Calculated properties

HSE06-D3(BJ)//r²SCAN+rVV10 predicts that the reaction O-H* + O-Al(OH)2* → (O)2Al(OH)* + H2O (condensation; following O-H* + AlMe3 → O-AlMe2* + CH4 and then O-AlMe2* + H2O → O-AlMe(OH)* + CH4 and then O-AlMe(OH)* + H2O → O-Al(OH)2* + CH4; the grafted Al is bonded to one O and one OH of the surface) on hydroxylated α-Al2O3(0001) slab carrying 15.3 bridging OH groups per square nanometre (calculated in a cell of 1.37 square nanometers) (remark: not checked against measurements; the path ends above the lowest product, and the step's own rise may be far lower) has an overall barrier (largest rise from any state to a later one, desorption included) of 0.92 eV.